Simulation summary

PBEsol run on orthorhombic Fe5Ni(010) (Cmmm), t_film = 3.9 Å finished: workfunction = 4.98 eV
r2SCAN+D3(BJ) run on monoclinic Hf2TiS6 (C2/m) finished: mh* (harmonic average over directions) = 0.688 m₀
LDA run on trigonal GeSi2(11-20) (P3m1), d_slab = 7.9 Å, hydrogen termination finished: electron affinity = 3.63 eV
r²SCAN run on Pt2GeSi (Pmma), (100) surface, 9.8 Å film (remark: doubtful) finished: workfunction = 4.85 eV
PBEsol run on orthorhombic alumina (Pbcn) (remark: doubtful: it includes the strain energy of another functional's geometry) finished: formation energy from the elements = -3.02 eV per atom [measured: Al2O3 (corundum, R-3c): formation enthalpy -1675.7 kJ/mol, or -3.4735 eV/atom (single crystal, 298.15 K, combustion calorimetry)]
PBE run on monoclinic ordered Sn0.5Si0.5O2 (C2) finished: average bond length from Sn to its 4 closest atoms = 1.959 angstrom
Tersoff (force field) run on orthorhombic disilicon carbide(100) (Imm2), t_film = 9.7 Å finished: E_surf = 1.62 J/m^2
r²SCAN run on MnP-type nickel monosilicide(001) (Pnma), t_film = 5.6 Å finished: workfunction = 4.35 eV [measured: NiSi (Pnma): work function 4.7 eV]
PBE run on trigonal LaY2LuO6 (P3m1), substitutional zirconium on the yttrium site (4-fold site), substituted fraction x = 1/6 finished: cell parameter a = 3.701 angstrom, lattice constant c = 11.84 angstrom, average distance from the dopant site to its 4 nearest neighbors = 2.168 angstrom, ΔV/V (per-atom volumes) = -1.011 %
PBE+D3(BJ) run on trigonal ordered InSe0.5S0.5 (P3m1), 2D sheet, 1 layer thick finished: mean nearest-neighbour (NN) spacing = 2.599 angstrom, separation of the outermost nuclei along the surface normal = 5.289 angstrom, cell parameter a = 3.949 angstrom
RPBE run on TaMoIr2Si2 (Pmc21) finished: average DOS within approximately ±0.4 eV of the Fermi level = 0.498 states/eV per atom, spin polarization P close to the Fermi level = 0.78 %, largest local magnetic moment (spin contribution) = 0.299 Bohr magnetons
PET-OMat-S (machine-learned potential) run on hexagonal Fe6PbBi (P-6m2) finished: volume per atom = 15.5 A^3/atom
r2SCAN+D3(BJ) run on monoclinic Mo2SSe2Te (P2_1/m), 2D sheet, 1 layer thick finished: electron band mass = 0.55 m₀
r²SCAN run on rhombohedral Hf3Si3N8 (R3), substitutional carbon on the nitrogen site (next to 2 Si), substituted fraction x = 1/16 finished: total magnetic moment per cell = 1 Bohr magnetons, largest local magnetic moment (spin contribution) = 0.369 Bohr magnetons
SCAN run on WMoS2Te2 (Cm), sheet, 1 layer finished: electron affinity = 3.84 eV
PBE run on CuPt-ordered Ga0.5Al0.5As (R3m), substitutional zinc on the gallium site, substituted fraction x = 1/7 finished: computed width of the largest electronic gap close to EF = 0.759 eV, computed E_LUMO − E_HOMO = 0.000 eV